First-principles data

Task: estimate the DFT (r2SCAN) result for calcium ruthenium nitride (CaRuN3) (space group #10).
Answer: width of hyperbolic range 0.00 eV and mean interband ε2 from 800 to 2500 nm 34

Task: estimate the DFT (r2SCAN) result for Mg4Pt2In3 intermetallic (space group #12).
Answer: width of hyperbolic range 0.00 eV and mean interband ε2 from 800 to 2500 nm 47

Task: estimate the DFT (r2SCAN) result for Cu2MnGaS4 (space group I-42m).
Answer: width of hyperbolic range 0.00 eV and mean interband ε2 from 800 to 2500 nm 4.1

Q: What does DFT (r2SCAN) give for La3NiPd2 intermetallic (space group #11)?
A: The width of hyperbolic range is 0.00 eV and the mean interband ε2 from 800 to 2500 nm is 34.